1. Ag2CdSiSeS3 (Pmn21): HSE06+D3 formation energy from the elements -0.52 eV atom⁻¹
2. Y11Pd4Al9 (Cmmm): r²SCAN formation energy from the elements -0.65 eV atom⁻¹
3. Sr₃Rh(CN)₃ (P6₃/m, hexagonal): r²SCAN formation energy from the elements -0.73 eV atom⁻¹
4. scheelite-type BaWO₄: r²SCANh formation energy from the elements -2.86 eV atom⁻¹; vs expt.: formation enthalpy -407.7 kcal/mol (298 K)
5. Sr₄Cd₃Si₅ (P6₃/mmc, hexagonal): r²SCAN formation energy from the elements -0.41 eV atom⁻¹
6. CdMnAl₄S₈ (P-4, tetragonal): r²SCAN+rVV10 formation energy from the elements -1.19 eV atom⁻¹
7. Nb₈TlC₄ (C2/m, monoclinic): r²SCAN formation energy from the elements -0.48 eV atom⁻¹
8. NbMo₃ (Immm, orthorhombic): r²SCAN formation energy from the elements -0.09 eV atom⁻¹
9. cubic double perovskite Ba₂MgWO₆: r²SCAN formation energy from the elements -3.02 eV atom⁻¹
10. Ca₃Al₂Ge₂ (Immm, orthorhombic): r²SCAN formation energy from the elements -0.61 eV atom⁻¹
11. ZnGaAlS₄ (I-4, tetragonal): r²SCAN+rVV10 formation energy from the elements -1.04 eV atom⁻¹
12. Ca3CdO4 (Pmmn): HSE formation energy from the elements -2.46 eV atom⁻¹
13. KCu₃Te₃ (R-3, rhombohedral): r²SCAN formation energy from the elements -0.36 eV atom⁻¹
14. ZrNb2H6 (Immm): r²SCAN formation energy from the elements -0.38 eV atom⁻¹
15. Ba₂W₂N₅ (C2/m, monoclinic): r²SCAN+rVV10 formation energy from the elements -0.97 eV atom⁻¹
16. InGa₇As₈ (F-43m, cubic): r²SCAN+rVV10 formation energy from the elements -0.42 eV atom⁻¹
17. L21 ScCu₂Al: r²SCAN formation energy from the elements -0.43 eV atom⁻¹
18. BiSc₄Te₃ (Cmmm, orthorhombic): r²SCAN+rVV10 formation energy from the elements -1.19 eV atom⁻¹
19. Cd₆MnO₈ (Fm-3m, cubic): r²SCAN formation energy from the elements -1.41 eV atom⁻¹
20. K₆MgO₄ (P6₃mc, hexagonal): r²SCAN+rVV10 formation energy from the elements -1.56 eV atom⁻¹
21. KC₂N₃ (P2₁/c, monoclinic): r²SCAN formation energy from the elements -0.26 eV atom⁻¹
22. Ag₂HgGeTe₃S (P1, triclinic): r²SCANh formation energy from the elements -0.19 eV atom⁻¹
23. CsErZnSe₃ (Cmcm, orthorhombic): HSEsol formation energy from the elements -1.62 eV atom⁻¹
24. YMnSi (Pnma): r²SCAN formation energy from the elements -0.66 eV atom⁻¹